First-principles data

Formula	Symmetry	System	Theory	Remark	Result
Rb4Se4Zr	P-43m	-1% biaxial strain in the (110) plane	PBE	doubtful	directionally averaged hole effective mass (harmonic mean) 4.966 m₀
ordered Hf0.5Zr0.5O2	P-4m2	+2.25% shear strain between [110] and [001]	AM05	doubtful	directionally averaged hole effective mass (harmonic mean) 1.201 m₀
Pb2ZrSnO6	Pmm2	-	PBE	-	directionally averaged hole effective mass (harmonic mean) 0.688 m₀
H8InLi3N4	I-4	-	PBEsol	-	directionally averaged hole effective mass (harmonic mean) 2.353 m₀
BN2Na3	P2_1/c	+0.8% biaxial strain in the (100) plane	revTPSS	-	directionally averaged hole effective mass (harmonic mean) 3.392 m₀
NbVO5	Cm	-3.6% biaxial strain in the (001) plane, other dimensions held	mBJ	doubtful	directionally averaged hole effective mass (harmonic mean) 2.362 m₀
Ga2N3Y	Cmcm	-	r2SCAN	-	directionally averaged hole effective mass (harmonic mean) 0.381 m₀
InGaO3	R-3	+2.25% shear strain between [1-100] and [11-20]	PBE	doubtful	directionally averaged hole effective mass (harmonic mean) 1.607 m₀
CdMgO4Sn2	P4mm	-	LDA	doubtful	directionally averaged hole effective mass (harmonic mean) 1.477 m₀
BST 50/50	Cm	+1.5% shear strain between [100] and [010]	WC	doubtful	directionally averaged hole effective mass (harmonic mean) 1.181 m₀
NbO5Ta	Pm	-2% uniaxial strain along [001]	PBE	-	directionally averaged hole effective mass (harmonic mean) 1.850 m₀
zinc-blende boron monophosphide	-	-	GLLB-SC	-	directionally averaged hole effective mass (harmonic mean) 0.282 m₀
AsAu2Na4Sb	Amm2	-	GLLB-SC	-	directionally averaged hole effective mass (harmonic mean) 0.561 m₀
ordered Ge0.5Si2.5N4	Pm	-0.75% biaxial strain in the (001) plane	GFN1-xTB (tight binding)	-	directionally averaged hole effective mass (harmonic mean) 1.865 m₀; ΔE vs. the undeformed cell 1.309 meV per atom; mean in-plane normal stress in the tension-positive convention -2.438 GPa
CO4Si	C222_1	-2.4% uniaxial strain along [001]	PBE+D3	-	directionally averaged hole effective mass (harmonic mean) 1.909 m₀
Cs2O12SrV4	P4/mmm	-	GLLB-SC	doubtful	directionally averaged hole effective mass (harmonic mean) 3.720 m₀
GeO6Si2	C222	+2% biaxial strain in the (001) plane	LDA	doubtful	directionally averaged hole effective mass (harmonic mean) 2.688 m₀
W2Mo2S7Se	Cm	-	GFN1-xTB (tight binding)	doubtful	directionally averaged hole effective mass (harmonic mean) 1.438 m₀
CaCdF4	P4/mmm	+1.6% biaxial strain in the (100) plane	LDA	-	directionally averaged hole effective mass (harmonic mean) 1.926 m₀; ΔE vs. the undeformed cell 3.256 meV per atom; mean in-plane normal stress in the tension-positive convention 2.450 GPa
BiHf2NaO6	P4mm	-	r2SCAN	doubtful	directionally averaged hole effective mass (harmonic mean) 1.804 m₀
Sc3In3AlN7	Cm	+2% biaxial strain in the (001) plane	PBE	doubtful	directionally averaged hole effective mass (harmonic mean) 0.929 m₀
AlGaS3	R-3	-	LDA	-	directionally averaged hole effective mass (harmonic mean) 0.593 m₀; Hill-averaged shear modulus G_H 41.82 GPa; Hill-averaged Young's modulus 110.4 GPa; single-crystal elastic constant C11 176.6 GPa; single-crystal elastic constant C12 79.01 GPa
NaO2STa	P4/mmm	+2% biaxial strain in the (110) plane, other dimensions held	LDA	doubtful	directionally averaged hole effective mass (harmonic mean) 0.471 m₀
AsLi2O6Ta	R3	on the lattice of Li2TaNbO6	PBEsol	-	directionally averaged hole effective mass (harmonic mean) 5.927 m₀